DFT results

Calculations on hafnium germanate (space group P4/nbm, tetragonal) with GGA-PBEsol (remark: doubtful: two programs disagree under PBEsol) yield a real refractive index (193 nm) of 2.877 and an extinction coefficient at 193 nm of 0.831.
With optPBE-vdW, we obtain for neutral Al_Hf in intermetallic HfTaAl4 (space group F-43m, cubic) (periodic cell with 48 atoms) a DOS within ~0.4 eV of EF of 0.446 states/eV per atom.